Computed values

compound, space group, method, remark, ΔH_f [eV per atom]
La2MgSiSe6, R-3, GGA-PBEsol, -, -1.26
Fe7Mn, Cmmm, GGA-PBEsol, -, 0.02
Bi3ScSe4Te2, Cm, PET-OMat-S+D3(BJ) (machine-learned potential), -, -0.61
Pt6CdAl, P4/mmm, GGA-PBEsol, -, -0.44
V3HfS5Te3, P3m1, r²SCAN+D3(BJ), -, -0.89
Hf4N3, C2/m, r²SCAN+SOC, doubtful: it includes the strain energy of another functional's geometry, -1.65
C12H18Cd2Cl4N6Te2, P-1, vdW-DF3-opt2, doubtful: it includes the strain energy of another functional's geometry, -0.20
PbCd3Se4, Pm-3m, DFT-LDA, doubtful: it includes the strain energy of another functional's geometry, -0.41